First-principles data

compound; system; theory; Bader charge of the reacting In atom at the transition state [e]; Bader charge of the reacting H atom at the transition state [e]; Bader charge of the reacting Ga atom at the transition state [e]; Bader charge of the reacting C atom at the transition state [e]
H-passivated InN(0001); "reaction Ga(CH3)3(g) + H* → Ga(CH3)2* + CH4(g) (exchange with a surface group; the molecule's C atom bonds to the surface group's H atom, and the rest of the molecule stays on the surface) at a surface In atom, 3/4 ML H, 1.30 nm² supercell"; r2SCAN+rVV10; 1.15; -0.15; 1.17; -0.33